Relaxed structures from a DFT study of amorphous Ru36Ta54C10; melt-quenched

They can include metastable forms, forms that only their symmetry keeps from distorting, and reference structures, such as a clean host or a free molecule. Many lattices were held, and may come from another functional. Learned potentials proposed many of the starting structures, and made any amorphous part.

A cell of the glass (14 C, 50 Ru and 76 Ta atoms), relaxed in PBEsol with its volume free:
140
Lattice="12.8612 0 0 0 12.8612 0 0 0 12.8612" pbc="T T T"
Ru 11.323 5.635 0.106
Ta 9.215 7.699 0.287
Ta 1.629 1.091 0.447
Ru 0.262 3.74 0.35
Ta 11.774 0.699 0.544
Ta 5.609 4.253 0.523
Ta 4.693 7.363 0.519
Ta 4.298 12.719 0.523
Ru 8.515 10.275 0.661
C 7.194 2.763 0.941
Ta 12.109 8.1 0.941
Ta 0.821 11.002 0.998
Ta 9.147 1.766 1.334
Ta 2.94 3.501 1.337
C 10.35 9.451 1.356
Ta 8.41 4.699 1.474
Ta 5.743 10.439 1.524
Ta 7.363 12.701 1.546
Ru 5.262 1.792 1.565
Ru 10.909 3.452 1.623
C 3.95 9.261 1.63
Ta 2.04 8.4 1.683
C 2.429 12.373 1.666
Ru 7.113 8.249 1.841
Ta 1 5.676 1.917
Ta 10.08 11.772 2.146
Ru 3.571 5.905 2.418
C 8.545 6.732 2.354
Ta 10.639 6.046 2.539
Ta 0.507 2.433 2.614
Ru 11.89 10.171 2.69
Ta 6.283 6.077 2.753
Ru 0.651 12.611 2.948
Ta 3.241 10.916 3.021
Ta 3.057 1.078 3.094
Ru 7.204 2.408 3.055
Ru 4.854 3.741 3.149
Ta 9.551 8.629 3.127
Ru 7.595 10.561 3.235
Ru 11.087 1.38 3.407
Ru 12.607 7.504 3.448
Ta 4.764 8.363 3.372
Ta 5.719 0.052 3.704
Ru 12.215 4.417 3.747
Ta 9.642 3.451 3.979
Ru 2.351 3.649 4.014
Ru 1.116 9.829 3.979
Ta 8.695 0.409 4.052
Ru 2.556 7.588 4.225
Ru 8.533 6.103 4.383
Ta 11.645 12.211 4.689
C 7.323 11.763 4.781
Ta 6.875 4.274 4.86
Ta 7.309 8.468 4.9
Ta 1.226 5.642 4.996
C 6.256 6.552 5.037
Ru 9.496 10.683 5.081
Ta 4.307 5.463 5.153
Ru 1.371 1.466 5.25
Ta 4.532 2.339 5.281
Ru 3.685 12.507 5.314
Ta 11.481 9.303 5.389
Ta 5.594 10.682 5.449
Ta 11.119 6.17 5.501
Ru 7.414 1.883 5.765
Ru 2.973 9.654 5.847
Ru 0.623 8.032 5.933
Ta 1.317 11.66 5.934
Ta 12.321 3.392 6.012
Ru 9.367 7.789 6.209
Ta 4.869 7.94 6.212
Ta 10.238 1.348 6.319
Ta 9.107 4.119 6.598
Ta 7.943 12.114 6.755
Ta 2.592 3.983 6.923
Ru 2.51 6.809 7.051
C 11.07 4.799 7.171
Ta 7.149 6.338 7.177
Ru 12.529 0.91 7.259
Ta 11.468 11.456 7.331
C 4.149 2.501 7.362
Ta 5.518 0.789 7.528
Ta 2.592 1.051 7.478
Ta 5.961 3.749 7.512
C 6.045 11.53 7.49
Ta 0.121 5.725 7.757
Ru 11.593 8.36 7.814
Ta 9.239 9.668 7.8
Ta 3.938 11.191 7.869
Ta 1.215 9.425 8.004
Ta 8.264 1.76 8.177
C 5.643 7.572 8.17
Ta 6.523 9.527 8.171
Ta 4.339 5.876 8.496
Ta 10.111 6.365 8.484
Ru 3.833 8.705 8.526
Ta 0.82 2.841 8.846
Ta 10.907 3.385 8.822
Ru 9.424 12.049 8.936
Ta 0.884 12.066 8.867
Ru 8.316 4.201 9.086
C 3.02 12.478 9.205
Ta 3.868 3.076 9.407
C 10.045 8.527 9.446
Ru 2.024 5.345 9.503
Ta 6.987 12.225 9.596
Ru 0.457 7.585 9.714
Ta 11.339 0.562 9.793
Ta 11.554 10.222 9.762
Ru 6.368 2.224 9.859
Ru 8.32 7.408 10.213
Ru 5.668 7.466 10.178
Ru 5.287 10.19 10.293
Ru 2.588 10.649 10.268
Ta 6.234 4.872 10.372
Ru 8.984 1.574 10.513
Ru 4.647 12.783 10.459
Ta 2.265 0.95 10.634
Ta 12.385 5.029 10.581
Ta 2.936 7.663 10.725
Ta 8.722 9.892 10.754
Ru 12.836 2.062 11.14
Ta 11.192 7.722 11.077
Ta 9.442 5.403 11.202
Ta 2.027 3.718 11.472
C 4.798 8.648 11.55
Ru 0.13 12.131 11.475
Ru 4.055 5.359 11.585
Ta 0.837 9.296 11.661
Ru 4.159 2.331 11.938
Ta 10.622 2.978 11.911
Ru 7.894 3.533 11.902
Ta 6.664 1.261 12.134
Ru 6.505 11.503 12.097
Ta 9.18 12.51 12.089
Ru 6.731 8.875 12.186
Ru 1.057 6.429 12.304
Ta 11.098 10.463 12.514
Ru 7.035 6.223 12.558
Ta 3.61 10.115 12.552

A cell of the glass (14 C, 50 Ru and 76 Ta atoms), relaxed in PBEsol with its volume free:
140
Lattice="12.8789 0 0 0 12.8789 0 0 0 12.8789" pbc="T T T"
Ta 1.499 2.939 0.051
Ta 11.587 9.933 0.142
Ru 8.016 0.194 0.175
Ru 0.248 7.792 0.241
Ta 9.449 4.87 0.297
Ru 5.228 12.754 0.328
Ta 1.786 5.77 0.524
Ta 5.583 9.883 0.696
Ta 8.682 10.263 0.731
Ru 3.063 10.893 0.738
Ru 11.785 1.559 0.799
Ru 0.284 11.81 0.753
Ta 4.394 4.58 1.051
C 3.772 6.609 1.162
Ta 2.721 8.482 1.202
C 7.246 8.6 1.177
Ta 12.016 3.946 1.588
Ta 6.221 2.08 1.736
Ru 7.302 4.809 1.815
Ta 5.777 7.084 1.92
Ta 8.639 7.136 1.895
Ta 10.423 12.583 1.865
Ta 9.067 2.318 2.032
Ta 11.434 6.742 2.027
Ta 3.259 1.776 2.224
Ru 0.463 9.331 2.173
Ru 10.432 9.303 2.331
Ru 1.987 3.965 2.531
Ta 7.411 12.446 2.494
Ta 4.526 12.094 2.72
Ru 9.891 4.76 2.9
Ru 4.359 9.562 2.949
Ru 1.852 11.563 2.945
Ta 0.215 0.861 2.954
Ru 0.768 6.539 3.058
Ru 12.019 11.154 3.135
Ta 3.203 6.288 3.152
Ta 7.143 9.344 3.182
Ru 5.097 3.961 3.342
C 9.306 0.516 3.518
C 1.591 2.188 3.945
Ta 9.199 11.078 3.98
Ta 0.162 3.907 4.23
Ta 2.091 8.903 4.19
Ta 5.372 1.418 4.257
Ru 9.73 7.674 4.261
Ru 12.232 8.616 4.338
Ta 10.462 2.513 4.416
Ta 7.424 3.622 4.355
Ta 7.515 6.638 4.576
Ru 6.29 11.364 4.699
Ta 2.687 0.397 4.764
Ru 5.281 8.188 4.812
Ru 11.022 12.855 4.898
Ta 3.061 3.318 5.017
Ta 7.979 0.932 5.169
Ta 4.916 5.639 5.16
Ru 3.711 10.802 5.232
Ta 0.555 11.152 5.228
Ru 9.407 5.026 5.326
Ta 11.739 6.097 5.393
Ta 1.959 6.369 5.663
Ru 7.892 9.24 5.663
Ta 0.315 1.52 5.865
C 4.076 1.608 5.926
Ta 10.628 10.226 6.046
Ru 8.592 2.916 6.727
Ru 11.319 3.513 6.7
Ta 12.845 8.397 6.716
Ta 5.102 12.629 6.679
Ru 2.496 9.12 6.785
Ta 9.636 7.634 6.949
Ta 7.946 11.501 6.882
Ta 5.789 2.381 7.017
C 0.273 6.312 7.017
Ta 5.603 9.651 7.002
Ru 2.081 12.06 6.971
Ta 10.271 0.958 7.077
Ta 0.831 4.202 7.075
Ru 4.169 7.254 7.143
Ru 6.795 7.306 7.142
Ta 6.505 4.904 7.25
Ta 3.532 4.618 7.44
Ru 2.795 1.976 7.489
Ta 12.366 12.208 7.733
C 1.156 0.747 7.808
Ta 9.32 5.13 7.817
Ru 7.874 0.84 8.34
Ru 11.144 9.196 8.435
Ru 3.889 10.947 8.376
Ru 9.949 11.424 8.41
Ta 1.757 6.737 8.538
Ru 8.269 9.228 8.514
Ta 11.818 5.885 8.659
Ta 1.056 10.088 8.69
Ta 0.017 2.138 8.884
Ru 6.38 11.528 8.973
Ru 4.562 0.638 9.123
Ta 10.25 2.956 9.142
Ta 7.576 3.232 9.43
Ta 4.792 6.348 9.416
C 3.124 5.06 9.45
Ta 7.659 6.517 9.499
Ta 4.747 3.388 9.557
Ta 3.382 8.755 9.57
Ta 2.036 12.678 9.622
Ru 10.851 0.65 9.778
Ru 9.882 7.366 9.894
Ta 6.16 9.076 9.966
C 2.575 10.658 10.06
Ta 1.214 4.479 10.218
C 0.354 6.4 10.214
Ta 11.865 11.076 10.365
Ta 8.629 12.092 10.411
Ru 2.673 2.067 10.58
Ta 12.307 8.294 10.584
Ru 9.445 4.834 10.678
Ta 6.393 0.836 10.901
C 0.686 2.564 10.917
C 6.205 7.073 10.919
Ru 9.613 9.766 10.95
C 6.215 2.997 11.069
Ta 4.345 11.261 11.073
Ru 2.027 7.35 11.196
C 4.048 0.514 11.251
Ru 11.728 3.31 11.448
Ru 3.484 4.813 11.436
Ta 0.001 0.637 11.498
Ta 6.349 5.048 11.79
Ta 1.498 10.02 11.764
Ru 6.898 10.902 11.78
Ta 11.919 5.729 11.862
Ta 9.732 1.826 12.008
Ta 7.74 7.963 12.106
Ta 4.461 7.394 12.156
Ta 4.535 2.402 12.327
Ru 10.542 12.176 12.272
Ru 7.59 2.911 12.604
Ru 10.289 7.649 12.637
Ta 2.426 0.257 12.801

A cell of the glass (14 C, 50 Ru and 76 Ta atoms), relaxed in PBEsol with its volume free:
140
Lattice="12.8788 0 0 0 12.8788 0 0 0 12.8788" pbc="T T T"
Ta 2.947 7.515 0.081
Ta 12.2 5.219 0.161
C 1.213 6.205 0.201
Ta 3.242 1.17 0.402
Ru 8.339 2.505 0.386
Ta 1.969 4.107 0.377
Ta 0.091 8.087 0.532
Ru 9.492 11.095 0.649
Ta 12.569 11.11 0.948
Ru 4.665 9.733 1.048
Ta 10.414 0.797 1.27
Ta 5.975 2.468 1.474
Ta 9.237 6.431 1.496
Ta 4.764 5.337 1.559
Ru 10.578 8.87 1.56
Ru 2.681 11.761 1.561
Ta 5.303 12.282 1.61
Ru 7.565 4.682 1.713
Ru 7.84 0.048 1.778
C 12.048 2.122 1.837
Ta 10.503 3.72 1.844
Ru 7.064 7.79 1.944
Ru 1.178 1.232 2.005
Ta 7.319 10.22 2.179
Ta 2.002 6.064 2.285
Ta 2.09 9.395 2.265
Ru 0.268 3.701 2.563
Ta 4.558 7.918 2.828
Ta 3.287 3.263 2.855
Ta 11.736 6.273 2.948
Ta 8.41 2.281 3.145
Ru 12.495 9.29 3.152
Ta 10.256 11.205 3.215
Ru 0.458 11.875 3.259
C 9.444 0.327 3.368
Ru 5.614 1.029 3.604
Ta 11.759 0.956 3.612
Ta 3.167 0.335 3.697
Ru 6.009 3.751 3.709
Ta 9.586 8.165 3.786
Ta 4.689 10.748 3.925
Ru 6.686 6.264 3.956
C 8.558 10.167 4.002
Ta 8.946 5.137 4.054
Ru 1.988 7.705 4.218
Ta 7.576 12.126 4.357
Ta 4.053 5.646 4.633
Ta 1.299 2.42 4.676
Ta 11.198 3.565 4.74
Ta 0.9 5.315 4.727
Ta 6.895 8.961 4.771
C 5.306 7.435 4.879
C 9.021 3.122 4.982
Ta 1.878 10.571 5.018
C 3.378 12.012 5.348
Ru 11.197 6.073 5.4
Ta 12.489 8.236 5.356
Ta 9.605 1.055 5.493
Ta 4.401 2.656 5.505
Ta 12.05 11.367 5.532
Ru 7.177 1.962 5.631
Ru 12.389 1.365 6.046
C 1.703 8.58 6.026
Ta 3.958 8.608 5.955
Ta 9.492 10.212 5.955
Ta 5.176 0.03 6.104
Ru 6.248 4.434 6.107
Ru 8.746 7.155 6.122
Ru 2.475 3.989 6.289
Ru 6.154 10.654 6.534
C 11.596 9.641 6.723
Ta 8.692 4.109 6.824
Ru 12.739 4.122 6.81
Ru 2.349 6.725 6.837
Ta 6.214 6.901 6.774
Ta 3.383 11.219 7.36
Ru 10.736 12.814 7.408
Ta 7.999 12.259 7.465
Ta 10.779 7.959 7.735
Ta 0.729 9.467 7.744
Ta 0.632 12.22 7.729
C 2.516 0.32 7.751
Ta 4.338 4.942 7.761
Ru 10.72 5.361 7.758
C 4.27 7.185 7.824
Ta 7.848 9.237 7.944
Ta 1.119 2.05 7.968
Ta 11.035 2.608 7.995
Ru 8.564 1.917 8.145
Ru 3.593 2.038 8.051
Ta 6.029 1.981 8.067
Ta 0.292 6.388 8.185
Ru 4.98 9.098 8.409
Ta 10.844 10.6 8.558
Ta 8.418 6.484 8.74
Ru 6.969 4.487 8.758
Ru 1.998 4.475 8.93
Ta 5.615 11.403 9.282
Ta 2.796 7.58 9.474
Ru 9.501 4.07 9.644
Ru 2.553 10.18 9.614
Ta 10.083 0.405 9.738
Ta 5.639 6.728 9.695
Ru 4.852 3.66 9.949
Ta 2.638 12.768 9.923
Ru 7.22 0.241 9.983
Ru 12.803 1.23 10.142
Ta 12.471 3.895 10.107
Ru 9.678 8.398 10.069
Ta 11.062 6.225 10.199
Ta 0.084 8.372 10.328
Ru 7.027 8.852 10.331
Ta 8.521 10.858 10.407
Ta 0.077 11.319 10.388
Ru 4.662 1.215 10.502
C 10.694 11.439 10.552
Ta 2.252 2.618 10.719
Ta 7.528 2.575 10.662
Ru 0.97 6.102 11.038
Ta 3.581 5.309 11.208
C 4.172 7.338 11.186
Ta 4.626 9.402 11.168
Ru 8.072 6.482 11.282
Ru 10.493 2.284 11.439
Ta 10.88 9.792 11.844
C 0.092 9.776 12.016
Ru 4.119 11.873 11.965
Ta 8.648 0.239 12.137
Ta 9.53 4.499 12.137
Ta 6.502 4.664 12.05
Ru 11.45 12.693 12.057
Ta 2.113 10.209 12.301
Ru 6.76 11.074 12.32
Ru 1.296 12.818 12.252
Ru 10.593 7.174 12.397
Ru 6.1 0.819 12.496
Ru 4.397 3.219 12.549
Ta 12.787 2.182 12.718
Ta 5.793 7.227 12.673
Ta 8.256 8.791 12.676
